## C1 Mo1 N1 Ta1 (P3m1), Bi_Ta (next to 6 C), site fraction 1/8
r2SCAN results
near-Fermi-level density of states (DOS, window half-width ≈ 0.4 eV): 0.292 states/eV per atom

## Mg-Al compound MgAl2 (P-3m1)
PBEsol results
cell volume per atom: 18 Å^3/atom